| compound | case | functional | remark | result |
|---|---|---|---|---|
| RuAl (CsCl structure) Σ3 (111)[1-10] STGB containing Ta substituted for Ru | segregant areal density 3.24 nm^-2 | r2SCAN + Landauer transport | this method missed its lab check on pure metals' clean boundaries; may not be converged | ΔRA relative to the clean boundary 0.56 fΩ m²; AR 2.07 fΩ m²; mean reflection coefficient for electrons 74.1 %; Landauer conductance divided by cross-sectional area 0.3589 ×10¹⁵ S/m² |
| Cl solute at the Σ9 (114)[1-10] STGB in fcc Rh | substitutional (Rh replaced), solute loading 0.82 atoms per nm² | r2SCAN + Landauer transport | this method missed its lab check on pure metals' clean boundaries; may not be converged | ΔRA relative to the clean boundary 0.058 fΩ m²; AR 0.468 fΩ m²; mean reflection coefficient for electrons 52.6 %; Landauer conductance divided by cross-sectional area 1.125 ×10¹⁵ S/m² |
| Si-decorated Σ3(110) twist GB in bcc-W | substitutional (W replaced), solute loading 1.17 atoms per nm² | LAK + Landauer transport | the same calculation in r2SCAN missed its lab check on pure metals' clean boundaries; the functionals differ widely on the added resistance; may not be converged | ΔRA relative to the clean boundary -0.050 fΩ m²; AR 2.02 fΩ m²; mean reflection coefficient for electrons 58.5 %; Landauer conductance divided by cross-sectional area 0.2896 ×10¹⁵ S/m² |
| W substituting for Al at the Σ5 (210)[001] symmetric tilt grain boundary in CsCl-type NiAl | 2.73 solute atoms per nm² | LAK + Landauer transport | the same calculation in r2SCAN missed its lab check on pure metals' clean boundaries; may not be converged | ΔRA relative to the clean boundary 0.468 fΩ m²; AR 1.32 fΩ m²; mean reflection coefficient for electrons 57.2 %; Landauer conductance divided by cross-sectional area 0.4336 ×10¹⁵ S/m² |
| B in fcc Cu (at the Σ3 (112)[1-10] STGB) | interstitial, 3.19 solute atoms/nm² | PBEsol + Landauer transport | the same calculation in r2SCAN missed its lab check on pure metals' clean boundaries; the solute changed the boundary's structure; may not be converged | ΔRA relative to the clean boundary 0.146 fΩ m²; AR 0.250 fΩ m²; mean reflection coefficient for electrons 22.0 %; Landauer conductance divided by cross-sectional area 0.8800 ×10¹⁵ S/m² |
| Mo at the Σ5 (001) twist grain boundary in fcc Ir | substituting for Ir, 2.71 solute atoms per nm² | LAK + Landauer transport | the same calculation in r2SCAN missed its lab check on pure metals' clean boundaries; may not be converged | ΔRA relative to the clean boundary 0.128 fΩ m²; AR 0.752 fΩ m²; mean reflection coefficient for electrons 60.0 %; Landauer conductance divided by cross-sectional area 0.7977 ×10¹⁵ S/m² |
| Mg at the Σ13 (431)[-111] symmetric tilt grain boundary in bcc Mo | substituting for Mo, 3.95 solute atoms per nm² | PBEsol + Landauer transport | the same calculation in r2SCAN missed its lab check on pure metals' clean boundaries; may not be converged | ΔRA relative to the clean boundary 0.185 fΩ m²; AR 0.956 fΩ m²; mean reflection coefficient for electrons 53.9 %; Landauer conductance divided by cross-sectional area 0.5644 ×10¹⁵ S/m² |
| N incorporated interstitially at a (101) twin boundary (TB) in MnP-type NiSi | segregant areal density 0.99 nm^-2 | r2SCAN + Landauer transport | this method missed its lab check on pure metals' clean boundaries; a lower structure may exist; may not be converged | ΔRA relative to the clean boundary 0.7 fΩ m²; AR 2.38 fΩ m² |